DFT results

Sn2Te3 in R-3m
functional: r2SCAN+rVV10
mean atomic volume: 31.7 Å^3/atom

TiFeP in Pnma
functional: r²SCAN
shear modulus G: 111 GPa
elastic modulus: 273 GPa

Ba4FeNbO8 in P21/c
functional: r2SCAN+U
mean atomic volume: 16.9 Å^3/atom

herzenbergite (SnS)
functional: rev-vdW-DF2
net spin moment: 0.00 μB/atom

KY2CuSe4 in Cmcm
functional: r²SCAN
ρ$_{calc}$: 4.83 g/cm3
energy relative to the most stable decomposition products: -14 meV per atom
E$_{coh}$: 4.66 eV atom⁻¹

monoclinic YCu$_2$O$_4$ in C2/c, #15
functional: spin-polarised G0W0 from HSE06
separation between the conduction band edge and the lowest unoccupied d level in G₀W₀ starting from HSE06: 0.00 eV

orthorhombic MnFe$_5$Co$_6$ in Immm, #71
functional: r²SCAN
E$_f$: -0.23 eV atom⁻¹

hexagonal ZnMoN$_2$ in P6$_3$mc, #186, (10$\bar{1}$0) surface
functional: r²SCAN
surface energy: 2.60 J m-2